First-principles data

Task: estimate the r2SCAN result for the (001) surface of W₅Re₂Ge₂ (No. 139).
Answer: surface energy 1.0 J/m2

Task: estimate the r2SCAN+rVV10 result for the (121) surface of In₂TeS₄ (No. 87).
Answer: surface energy 0.5 J/m2

Q: What does PBEsol give for the (021) surface of Ti₂NbN₄ (No. 65)?
A: The work function is 5.4 eV.

Task: estimate the r2SCAN+rVV10 result for CsAgHfTe₃ (No. 63).
Answer: density 6.76 g/cm³, energy above competing phases 38 meV/atom and cohesive energy 3.92 eV/atom

Q: What does r2SCAN+rVV10 give for CsPd2AlGe (I4/mmm)?
A: The bulk modulus is 30 GPa.

Q: What does r2SCAN give for Mg2As2O7 (P21/c)?
A: The formation energy is -2.0 eV/atom.

Task: estimate the r2SCAN result for Mn₃Nb₇O₁₄ (No. 63) (remark: the magnetic order is undecided).
Answer: net magnetic moment 0.0 μB/atom

Q: What does G₀W₀@r2SCAN give for cubic K₂Sn₂O₃ (start: r²SCAN)?
A: The least direct gap by G0W0 from r2SCAN is 2.53 eV and the excess of the least direct gap over the band gap by G0W0 from r2SCAN is 0.05 eV.

Task: estimate the r2SCAN+U+rVV10 result for a neutral O monovacancy (VO) in Bi₂CoO₃(SO₄) (No. 57) (O-rich regime).
Answer: formation energy 2.9 eV

Task: estimate the r2SCAN result for Mg9In2N8 (C2).
Answer: density 3.65 g/cm³, energy above competing phases 88 meV/atom and cohesive energy 3.74 eV/atom

Task: estimate the DD-RSH-CAM with spin-orbit coupling result for LiCuAl2S4 (Pc).
Answer: computed band gap 5.0 eV

Q: What does the study of adsorption in HSE06 (starting from r2SCAN's structures) give for the (100) surface of BaLu₂O₄ (No. 62)?
A: The adsorption energy of F by HSE06 is -0.24 eV.